We ran ωB97X-D3(BJ) on gaseous WOF4(NHMe2)⁺ (doublet, in loosely held pieces, cation of: (dimethylamine)tetrafluorooxotungsten) and found that its W partial atomic charge (Hirshfeld) is 1.04 e, its O partial atomic charge (Hirshfeld) is -0.22 e, its lowest Hirshfeld (stockholder) charge at any one fluorine centre is -0.20 e, its most positive stockholder (Hirshfeld) charge of any F atom is -0.14 e, its unpaired spin population on tungsten from Hirshfeld analysis is 0.00 and its unpaired spin population on oxygen from Hirshfeld analysis is 0.00.
We ran ωB97X-D3(BJ) on gaseous WOCl4(C2H4)⁻ (doublet, anion of: tetrachloro(ethylene)oxotungsten) and found that its W partial atomic charge (Hirshfeld) is 0.49 e, its O partial atomic charge (Hirshfeld) is -0.30 e, its q_Hirshfeld per Cl atom is -0.27 e, its q_Hirshfeld(C2H4) is -0.09 e, its unpaired spin population on tungsten from Hirshfeld analysis is 0.81 and its unpaired spin population on oxygen from Hirshfeld analysis is -0.03.
We ran ωB97X-D3(BJ) on gaseous W(PF3)⁻ (doublet, anion of: (trifluorophosphine)tungsten) (remark: a ground state's spin is unsure) and found that its W partial atomic charge (Hirshfeld) is -0.43 e, its PF3 ligand charge (Hirshfeld) is -0.57 e, its unpaired spin population on tungsten from Hirshfeld analysis is 1.04 and its Hirshfeld spin population on the trifluorophosphine ligand is -0.04.
When gaseous WO2(OEt)2 (name: diethoxodioxotungsten) is calculated with ωB97X-D3(BJ), the W partial atomic charge (Hirshfeld) is 0.87 e, the Hirshfeld net atomic charge of each oxygen atom bonded only to the central tungsten atom is -0.37 e and the Hirshfeld charge on each ethoxo ligand is -0.07 e.
When gaseous W(OH)3⁺ (singlet, cation of: trihydroxotungsten) is calculated with ωB97X-D3(BJ), the W partial atomic charge (Hirshfeld) is 0.83 e and the q_Hirshfeld per OH ligand is 0.06 e.
We ran ωB97X-D3(BJ) on gaseous WHCl2 (name: dichlorohydridotungsten) and found that its W partial atomic charge (Hirshfeld) is 0.40 e, its H partial atomic charge (Hirshfeld) is -0.10 e, its q_Hirshfeld per Cl atom is -0.15 e, its unpaired spin population on tungsten from Hirshfeld analysis is 2.76, its unpaired spin population on hydrogen from Hirshfeld analysis is 0.02 and its per-atom Cl Hirshfeld spin population is 0.11.
We ran ωB97X-D3(BJ) on gaseous WBr4 (name: tungsten tetrabromide) and found that its W partial atomic charge (Hirshfeld) is 0.36 e, its q_Hirshfeld per Br atom is -0.09 e, its unpaired spin population on tungsten from Hirshfeld analysis is 1.49 and its per-atom Br Hirshfeld spin population is 0.13.
When gaseous W(CO)4(PF3) (name: tetracarbonyl(trifluorophosphine)tungsten) is calculated with ωB97X-D3(BJ), the W partial atomic charge (Hirshfeld) is 0.08 e, the Hirshfeld q_min(CO ligand) is -0.10 e, the highest q_Hirshfeld among the carbonyl ligands is 0.01 e and the PF3 ligand charge (Hirshfeld) is 0.03 e.
When gaseous W(C2Me2)(CO)4⁻ (doublet, anion of: (2-butyne)tetracarbonyltungsten) is calculated with ωB97X-D3(BJ), the W partial atomic charge (Hirshfeld) is 0.10 e, the Hirshfeld charge on the 2-butyne ligand is -0.38 e, the Hirshfeld q_min(CO ligand) is -0.22 e, the highest q_Hirshfeld among the carbonyl ligands is -0.14 e, the unpaired spin population on tungsten from Hirshfeld analysis is 0.25 and the Hirshfeld spin population on the 2-butyne ligand is 0.15.
We ran ωB97X-D3(BJ) on gaseous WF3Cl (name: chlorotrifluorotungsten) (remark: a ground state's spin is unsure) and found that its W partial atomic charge (Hirshfeld) is 0.62 e, its lowest Hirshfeld (stockholder) charge at any one fluorine centre is -0.18 e, its most positive stockholder (Hirshfeld) charge of any F atom is -0.17 e and its Cl partial atomic charge (Hirshfeld) is -0.09 e.
We ran ωB97X-D3(BJ) on gaseous W(CO)4(NCMe)⁺ (doublet, cation of: (acetonitrile)tetracarbonyltungsten) and found that its W partial atomic charge (Hirshfeld) is 0.34 e, its Hirshfeld q_min(CO ligand) is 0.07 e, its highest q_Hirshfeld among the carbonyl ligands is 0.09 e, its Hirshfeld charge on the acetonitrile ligand is 0.35 e, its unpaired spin population on tungsten from Hirshfeld analysis is 0.64 and its lowest integrated Hirshfeld spin density on a single carbonyl ligand is 0.00.
When gaseous WO2(OH)(OtBu)⁺ (doublet, cation of: (tert-butoxo)(hydroxo)dioxotungsten) is calculated with ωB97X-D3(BJ), the W partial atomic charge (Hirshfeld) is 0.98 e, the Hirshfeld net atomic charge of each oxygen atom bonded only to the central tungsten atom is -0.29 e, the total Hirshfeld charge on the hydroxido ligand is -0.03 e, the sum of Hirshfeld atomic charges over the tert-butoxido ligand is 0.64 e, the unpaired spin population on tungsten from Hirshfeld analysis is -0.01 and the Hirshfeld ρs per terminal O at the central W is 0.02.
When gaseous W(CO)5(NCMe)⁻ (doublet, in loosely held pieces, anion of: (acetonitrile)pentacarbonyltungsten) is calculated with ωB97X-D3(BJ), the W partial atomic charge (Hirshfeld) is -0.05 e and the unpaired spin population on tungsten from Hirshfeld analysis is 0.35.
We ran ωB97X-D3(BJ) on gaseous WO2Me (name: methyldioxotungsten) and found that its W partial atomic charge (Hirshfeld) is 0.76 e, its q_Hirshfeld per O atom is -0.34 e, its Hirshfeld fragment charge of the CH3 ligand is -0.07 e, its unpaired spin population on tungsten from Hirshfeld analysis is 0.95, its per-atom O Hirshfeld spin population is 0.01 and its Hirshfeld spin population ρs(CH₃) is 0.02.
When gaseous W(vinyl)Cl5⁻ (doublet, anion of: pentachloro(vinyl)tungsten) is calculated with ωB97X-D3(BJ), the W partial atomic charge (Hirshfeld) is 0.46 e, the vinyl ligand charge (Hirshfeld) is -0.29 e, the lowest Hirshfeld (stockholder) charge at any one chlorine centre is -0.31 e, the most positive stockholder (Hirshfeld) charge of any Cl atom is -0.17 e, the unpaired spin population on tungsten from Hirshfeld analysis is 0.78 and the Hirshfeld spin density on the vinyl ligand is 0.04.
When gaseous WO2Et2 (name: diethyldioxotungsten) is calculated with ωB97X-D3(BJ), the W partial atomic charge (Hirshfeld) is 0.77 e, the q_Hirshfeld per O atom is -0.35 e and the Hirshfeld group charge per CH2CH3 unit is -0.04 e.
We ran ωB97X-D3(BJ) on gaseous WO2(OiPr)2 (name: diisopropoxodioxotungsten) and found that its W partial atomic charge (Hirshfeld) is 0.86 e, its Hirshfeld net atomic charge of each oxygen atom bonded only to the central tungsten atom is -0.37 e and its Hirshfeld charge on each isopropoxo ligand is -0.06 e.
When gaseous WHCl3⁻ (quartet, anion of: trichlorohydridotungsten) is calculated with ωB97X-D3(BJ), the W partial atomic charge (Hirshfeld) is 0.17 e, the H partial atomic charge (Hirshfeld) is -0.14 e, the q_Hirshfeld per Cl atom is -0.35 e, the unpaired spin population on tungsten from Hirshfeld analysis is 2.53, the unpaired spin population on hydrogen from Hirshfeld analysis is 0.04 and the per-atom Cl Hirshfeld spin population is 0.15.
When gaseous W(CO)(NH3)⁻ (quartet, anion of: ammine(carbonyl)tungsten) is calculated with ωB97X-D3(BJ), the W partial atomic charge (Hirshfeld) is -0.45 e, the Hirshfeld charge on the CO ligand is -0.50 e, the ammine ligand charge (Hirshfeld) is -0.05 e, the unpaired spin population on tungsten from Hirshfeld analysis is 3.08, the Hirshfeld spin population of the CO ligand is 0.08 and the Hirshfeld spin population ρs(NH₃) is -0.16.
We ran ωB97X-D3(BJ) on gaseous WOCl4(SMe2) (name: tetrachloro(dimethyl sulfide)oxotungsten) and found that its W partial atomic charge (Hirshfeld) is 0.60 e, its O partial atomic charge (Hirshfeld) is -0.23 e, its q_Hirshfeld per Cl atom is -0.14 e and its Hirshfeld charge on the dimethyl sulfide ligand is 0.18 e.
When gaseous WH5⁺ (triplet, rearranged, cation of: tungsten pentahydride) is calculated with ωB97X-D3(BJ), the W partial atomic charge (Hirshfeld) is 0.86 e, the lowest Hirshfeld (stockholder) charge at any one hydrogen centre is -0.04 e, the most positive stockholder (Hirshfeld) charge of any H atom is 0.11 e, the unpaired spin population on tungsten from Hirshfeld analysis is 1.86, the lowest integrated spin density on a single H atom (Hirshfeld partitioning) is 0.02 and the maximum Hirshfeld Nα − Nβ on one H atom is 0.04.
When gaseous W(CO)2(NH3)⁻ (doublet, anion of: amminedicarbonyltungsten) is calculated with ωB97X-D3(BJ), the W partial atomic charge (Hirshfeld) is -0.27 e, the net charge on each carbonyl ligand from Hirshfeld population analysis is -0.46 e, the ammine ligand charge (Hirshfeld) is 0.19 e, the unpaired spin population on tungsten from Hirshfeld analysis is 0.89, the Hirshfeld spin density on each carbonyl ligand is 0.00 and the Hirshfeld spin population ρs(NH₃) is 0.10.
We ran ωB97X-D3(BJ) on gaseous W(CO)5(PH3) (name: pentacarbonyl(phosphine)tungsten) and found that its W partial atomic charge (Hirshfeld) is -0.04 e, its Hirshfeld q_min(CO ligand) is -0.05 e, its highest q_Hirshfeld among the carbonyl ligands is -0.03 e and its Hirshfeld charge of the phosphine ligand is 0.20 e.
When gaseous WMe4⁺ (doublet, cation of: tetramethyltungsten) is calculated with ωB97X-D3(BJ), the W partial atomic charge (Hirshfeld) is 0.78 e, the charge per CH3 ligand (Hirshfeld) is 0.05 e, the unpaired spin population on tungsten from Hirshfeld analysis is 0.82 and the Hirshfeld spin population on each methyl ligand is 0.04.
We ran ωB97X-D3(BJ) on gaseous WO2Me⁻ (singlet, anion of: methyldioxotungsten) and found that its W partial atomic charge (Hirshfeld) is 0.23 e, its q_Hirshfeld per O atom is -0.48 e and its Hirshfeld fragment charge of the CH3 ligand is -0.27 e.
We ran ωB97X-D3(BJ) on gaseous W(CO)4(SMe2)⁻ (doublet, anion of: tetracarbonyl(dimethyl sulfide)tungsten) and found that its W partial atomic charge (Hirshfeld) is -0.08 e, its Hirshfeld q_min(CO ligand) is -0.30 e, its highest q_Hirshfeld among the carbonyl ligands is -0.23 e, its Hirshfeld charge on the dimethyl sulfide ligand is 0.14 e, its unpaired spin population on tungsten from Hirshfeld analysis is 0.38 and its lowest integrated Hirshfeld spin density on a single carbonyl ligand is -0.06.
We ran ωB97X-D3(BJ) on gaseous WO2(OMe)2 (name: dimethoxodioxotungsten) and found that its W partial atomic charge (Hirshfeld) is 0.89 e, its Hirshfeld net atomic charge of each oxygen atom bonded only to the central tungsten atom is -0.37 e and its Hirshfeld charge per OMe ligand is -0.08 e.
We ran ωB97X-D3(BJ) on gaseous WCpH2⁻ (triplet, anion of: (cyclopentadienyl)dihydridotungsten) and found that its W partial atomic charge (Hirshfeld) is -0.05 e, its cyclopentadienyl Hirshfeld charge q(Cp) is -0.50 e, its lowest Hirshfeld charge q(H) of any H atom bonded only to the central W is -0.23 e, its max q_Hirshfeld(terminal H on central W) is -0.22 e, its unpaired spin population on tungsten from Hirshfeld analysis is 1.67 and its Hirshfeld ρ_spin(Cp) is 0.26.
When gaseous WO2(NMe2)2 (name: bis(dimethylamido)dioxotungsten) is calculated with ωB97X-D3(BJ), the W partial atomic charge (Hirshfeld) is 0.79 e, the q_Hirshfeld per O atom is -0.38 e and the net charge on each dimethylamido ligand from Hirshfeld population analysis is -0.02 e.
When gaseous WOI (name: iodooxotungsten) is calculated with ωB97X-D3(BJ), the W partial atomic charge (Hirshfeld) is 0.45 e, the O partial atomic charge (Hirshfeld) is -0.32 e, the I partial atomic charge (Hirshfeld) is -0.14 e, the unpaired spin population on tungsten from Hirshfeld analysis is 2.92, the unpaired spin population on oxygen from Hirshfeld analysis is -0.01 and the unpaired spin population on iodine from Hirshfeld analysis is 0.09.
We ran ωB97X-D3(BJ) on gaseous WSCl2⁻ (doublet, anion of: dichlorosulfidotungsten) (remark: a ground state's spin is unsure) and found that its W partial atomic charge (Hirshfeld) is -0.02 e, its S partial atomic charge (Hirshfeld) is -0.41 e, its q_Hirshfeld per Cl atom is -0.28 e, its unpaired spin population on tungsten from Hirshfeld analysis is 0.90, its unpaired spin population on sulfur from Hirshfeld analysis is -0.03 and its per-atom Cl Hirshfeld spin population is 0.07.
We ran ωB97X-D3(BJ) on gaseous WF5(NH2)⁺ (doublet, cation of: amidopentafluorotungsten) and found that its W partial atomic charge (Hirshfeld) is 1.09 e, its lowest Hirshfeld (stockholder) charge at any one fluorine centre is -0.11 e, its most positive stockholder (Hirshfeld) charge of any F atom is -0.06 e, its net Hirshfeld charge on the amido (NH2) group is 0.40 e, its unpaired spin population on tungsten from Hirshfeld analysis is 0.02 and its lowest integrated spin density on a single F atom (Hirshfeld partitioning) is -0.01.